First-principles data

Within r2SCAN meta-GGA, Y3Cu2Ge4 (space group C2/m) (remark: metallic, and in good metals electrons carry most of the heat) is found to have an electronic part of the thermal conductivity at 300 K derived from the electrical resistivity via the W–F law of 16 W/m-K, a K/μ of 1.58, a longitudinal sound velocity of 5.20 km s⁻¹, a transverse acoustic velocity of 3.05 km s⁻¹, a mean acoustic wave velocity of 3.38 km s⁻¹, a θD of 373 K and a minimum lattice thermal conductivity of 0.86 W/m-K.

HfTi2C3 (space group P-3m1) was studied in r2SCAN meta-GGA (remark: metallic, and in good metals electrons carry most of the heat), where its electronic part of the thermal conductivity at 300 K derived from the electrical resistivity via the W–F law equals 55 W/m-K, its K/μ equals 1.34, its longitudinal sound velocity equals 8.02 km s⁻¹, its transverse acoustic velocity equals 4.90 km s⁻¹, its mean acoustic wave velocity equals 5.41 km s⁻¹, its θD equals 726 K and its minimum lattice thermal conductivity equals 2.0 W/m-K.

Within r2SCAN meta-GGA, Ti2ZnIn (space group P4/mmm) (remark: metallic, and in good metals electrons carry most of the heat) is found to have an electronic part of the thermal conductivity at 300 K derived from the electrical resistivity via the W–F law of 16 W/m-K, a K/μ of 1.60, a longitudinal sound velocity of 5.40 km s⁻¹, a transverse acoustic velocity of 3.15 km s⁻¹, a mean acoustic wave velocity of 3.50 km s⁻¹, a θD of 402 K and a minimum lattice thermal conductivity of 0.97 W/m-K.

TiRhIr6 (space group Fm-3m) was studied in r2SCAN meta-GGA (remark: metallic, and in good metals electrons carry most of the heat), where its electronic part of the thermal conductivity at 300 K derived from the electrical resistivity via the W–F law equals 75 W/m-K, its K/μ equals 1.57, its longitudinal sound velocity equals 5.70 km s⁻¹, its transverse acoustic velocity equals 3.34 km s⁻¹, its mean acoustic wave velocity equals 3.70 km s⁻¹, its θD equals 456 K and its minimum lattice thermal conductivity equals 1.2 W/m-K.

Within r2SCAN meta-GGA, MgCuZn (space group Imma) (remark: metallic, and in good metals electrons carry most of the heat) is found to have an electronic part of the thermal conductivity at 300 K derived from the electrical resistivity via the W–F law of 140 W/m-K, a K/μ of 1.54, a longitudinal sound velocity of 5.49 km s⁻¹, a transverse acoustic velocity of 3.24 km s⁻¹, a mean acoustic wave velocity of 3.59 km s⁻¹, a θD of 435 K and a minimum lattice thermal conductivity of 1.1 W/m-K.

Within r2SCAN meta-GGA, Ni3C (space group R-3c) (remark: metallic, and in good metals electrons carry most of the heat) is found to have an electronic part of the thermal conductivity at 300 K derived from the electrical resistivity via the W–F law of 26 W/m-K, a K/μ of 3.04, a longitudinal sound velocity of 6.19 km s⁻¹, a transverse acoustic velocity of 2.96 km s⁻¹, a mean acoustic wave velocity of 3.33 km s⁻¹, a θD of 466 K and a minimum lattice thermal conductivity of 1.5 W/m-K.

Within r2SCAN meta-GGA, VWNiIr (space group Pmmm) (remark: metallic, and in good metals electrons carry most of the heat) is found to have an electronic part of the thermal conductivity at 300 K derived from the electrical resistivity via the W–F law of 57 W/m-K, a K/μ of 2.12, a longitudinal sound velocity of 5.59 km s⁻¹, a transverse acoustic velocity of 3.01 km s⁻¹, a mean acoustic wave velocity of 3.36 km s⁻¹, a θD of 422 K and a minimum lattice thermal conductivity of 1.2 W/m-K.

Dy2Au2In (space group P4/mbm) was studied in r2SCAN meta-GGA (remark: metallic, and in good metals electrons carry most of the heat), where its electronic part of the thermal conductivity at 300 K derived from the electrical resistivity via the W–F law equals 15 W/m-K, its K/μ equals 2.62, its longitudinal sound velocity equals 3.40 km s⁻¹, its transverse acoustic velocity equals 1.71 km s⁻¹, its mean acoustic wave velocity equals 1.92 km s⁻¹, its θD equals 201 K and its minimum lattice thermal conductivity equals 0.47 W/m-K.

Within r2SCAN meta-GGA, TiAuAl2 (space group P4/mmm) (remark: metallic, and in good metals electrons carry most of the heat) is found to have an electronic part of the thermal conductivity at 300 K derived from the electrical resistivity via the W–F law of 58 W/m-K, a K/μ of 1.82, a longitudinal sound velocity of 5.49 km s⁻¹, a transverse acoustic velocity of 3.09 km s⁻¹, a mean acoustic wave velocity of 3.44 km s⁻¹, a θD of 409 K and a minimum lattice thermal conductivity of 1.0 W/m-K.

ordered Ta0.5Nb0.5W3 (space group P4/mmm) was studied in r2SCAN meta-GGA (remark: metallic, and in good metals electrons carry most of the heat), where its electronic part of the thermal conductivity at 300 K derived from the electrical resistivity via the W–F law equals 140 W/m-K, its K/μ equals 2.26, its longitudinal sound velocity equals 5.10 km s⁻¹, its transverse acoustic velocity equals 2.69 km s⁻¹, its mean acoustic wave velocity equals 3.01 km s⁻¹, its θD equals 353 K and its minimum lattice thermal conductivity equals 0.91 W/m-K.

Within r2SCAN meta-GGA, TiAl3 (space group I4/mmm) (remark: metallic, and in good metals electrons carry most of the heat) is found to have an electronic part of the thermal conductivity at 300 K derived from the electrical resistivity via the W–F law of 53 W/m-K, a K/μ of 1.21, a longitudinal sound velocity of 8.43 km s⁻¹, a transverse acoustic velocity of 5.29 km s⁻¹, a mean acoustic wave velocity of 5.82 km s⁻¹, a θD of 694 K and a minimum lattice thermal conductivity of 1.7 W/m-K.

Within r2SCAN meta-GGA, Fe3AlSi2 (space group P4/mmm) (remark: metallic, and in good metals electrons carry most of the heat) is found to have an electronic part of the thermal conductivity at 300 K derived from the electrical resistivity via the W–F law of 87 W/m-K, a K/μ of 1.60, a longitudinal sound velocity of 8.29 km s⁻¹, a transverse acoustic velocity of 4.84 km s⁻¹, a mean acoustic wave velocity of 5.37 km s⁻¹, a θD of 729 K and a minimum lattice thermal conductivity of 2.1 W/m-K.

Within r2SCAN meta-GGA, Zr4C2SbAs (space group P-6m2) (remark: metallic, and in good metals electrons carry most of the heat) is found to have an electronic part of the thermal conductivity at 300 K derived from the electrical resistivity via the W–F law of 8.7 W/m-K, a K/μ of 2.42, a longitudinal sound velocity of 5.82 km s⁻¹, a transverse acoustic velocity of 3.00 km s⁻¹, a mean acoustic wave velocity of 3.36 km s⁻¹, a θD of 388 K and a minimum lattice thermal conductivity of 0.99 W/m-K.

Within r2SCAN meta-GGA, HfSiAs (space group P4/nmm) (remark: metallic, and in good metals electrons carry most of the heat) is found to have an electronic part of the thermal conductivity at 300 K derived from the electrical resistivity via the W–F law of 40 W/m-K, a K/μ of 1.52, a longitudinal sound velocity of 5.29 km s⁻¹, a transverse acoustic velocity of 3.13 km s⁻¹, a mean acoustic wave velocity of 3.47 km s⁻¹, a θD of 397 K and a minimum lattice thermal conductivity of 0.95 W/m-K.

Within r2SCAN meta-GGA, LaZn3Si (space group I4mm) (remark: metallic, and in good metals electrons carry most of the heat) is found to have an electronic part of the thermal conductivity at 300 K derived from the electrical resistivity via the W–F law of 31 W/m-K, a K/μ of 1.49, a longitudinal sound velocity of 5.01 km s⁻¹, a transverse acoustic velocity of 2.98 km s⁻¹, a mean acoustic wave velocity of 3.30 km s⁻¹, a θD of 370 K and a minimum lattice thermal conductivity of 0.86 W/m-K.

RhPt2Al4 (space group R-3m) was studied in r2SCAN meta-GGA (remark: metallic, and in good metals electrons carry most of the heat), where its electronic part of the thermal conductivity at 300 K derived from the electrical resistivity via the W–F law equals 160 W/m-K, its K/μ equals 1.86, its longitudinal sound velocity equals 5.68 km s⁻¹, its transverse acoustic velocity equals 3.18 km s⁻¹, its mean acoustic wave velocity equals 3.54 km s⁻¹, its θD equals 426 K and its minimum lattice thermal conductivity equals 1.1 W/m-K.